{"formula": "MgZnO2 (Pmc21) with Sn on 6.25% of the Mg sites (1.3×10²¹ cm⁻³)", "case": "ordered alloy, periodic array of neutral dopants, at the undoped r2SCAN lattice, no spin-orbit coupling", "xc": "HSE06 on r2SCAN geometries", "remark": "not checked against measurements", "change in VBM energy due to doping, with the host atom cores as reference [eV]": -0.019, "unfolded spectral weight of the valence band maximum [%]": 90, "Sn character of the VBM [%]": 0.1}
{"formula": "C2/m β-Ga2O3 with 4.17% V-for-Ga substitution (1.6×10²¹ dopants per cm³)", "case": "periodic array of neutral dopants, site beside 6 O, at the undoped r2SCAN lattice, site symmetry m, no spin-orbit coupling", "xc": "TASK on r2SCAN geometries", "remark": "not checked against measurements", "change in VBM energy due to doping, with the host atom cores as reference [eV]": -0.014, "unfolded spectral weight of the valence band maximum [%]": 99, "V character of the VBM [%]": 0.1, "exchange splitting of the valence band maximum (minority minus majority spin) [eV]": -0.007, "change in CBM energy due to doping, with the host atom cores as reference [eV]": 0.117, "conduction-band-edge spectral weight after doping [%]": 97}
{"formula": "In2O3 (Ia-3) with Ta on 1.56% of the In sites (4.8×10²⁰ cm⁻³)", "case": "periodic array of neutral dopants, site beside 6 O, at the undoped r2SCAN lattice, site symmetry 2, no spin-orbit coupling", "xc": "LAK on r2SCAN geometries", "remark": "not checked against measurements; another form is close in energy, and other methods may prefer it", "change in VBM energy due to doping, with the host atom cores as reference [eV]": -0.033, "unfolded spectral weight of the valence band maximum [%]": 92, "Ta character of the VBM [%]": 0.0, "change in CBM energy due to doping, with the host atom cores as reference [eV]": -0.007, "conduction-band-edge spectral weight after doping [%]": 99, "tantalum character of the conduction band edge [%]": 0.4}
{"formula": "chlorine-doped TiO2 in the anatase (I41/amd) structure (Cl on 1.56% of O sites, 9.1×10²⁰ Cl atoms per cm³)", "case": "periodic array of neutral dopants, at the undoped r2SCAN lattice, site symmetry m, no spin-orbit coupling", "xc": "LAK on r2SCAN geometries", "remark": "not checked against measurements; another form is close in energy, and other methods may prefer it", "change in VBM energy due to doping, with the host atom cores as reference [eV]": -0.054, "unfolded spectral weight of the valence band maximum [%]": 91, "Cl character of the VBM [%]": 0.7, "change in CBM energy due to doping, with the host atom cores as reference [eV]": 0.048, "conduction-band-edge spectral weight after doping [%]": 94, "chlorine character of the conduction band edge [%]": 0.1}
{"formula": "P-doped CdTe (F-43m, 4.5×10²⁰ cm⁻³, 3.12% of Te sites substituted)", "case": "periodic array of neutral dopants, at the undoped r2SCAN+rVV10 lattice, no spin-orbit coupling", "xc": "TASK on r2SCAN geometries", "remark": "not checked against measurements", "change in VBM energy due to doping, with the host atom cores as reference [eV]": 0.055, "unfolded spectral weight of the valence band maximum [%]": 97, "P character of the VBM [%]": 4.1, "change in CBM energy due to doping, with the host atom cores as reference [eV]": 0.024, "conduction-band-edge spectral weight after doping [%]": 100, "phosphorus character of the conduction band edge [%]": 1.6}
{"formula": "ZnTe (F-43m) with a substitutional sodium concentration of 1.1×10²¹ cm⁻³ (6.25% of the zinc sublattice)", "case": "periodic array of neutral dopants, at the undoped r2SCAN+rVV10 lattice, no spin-orbit coupling", "xc": "TASK on r2SCAN geometries", "remark": "not checked against measurements", "change in VBM energy due to doping, with the host atom cores as reference [eV]": 0.114, "unfolded spectral weight of the valence band maximum [%]": 94, "Na character of the VBM [%]": 0.1, "change in CBM energy due to doping, with the host atom cores as reference [eV]": 0.155, "conduction-band-edge spectral weight after doping [%]": 86, "sodium character of the conduction band edge [%]": 0.0}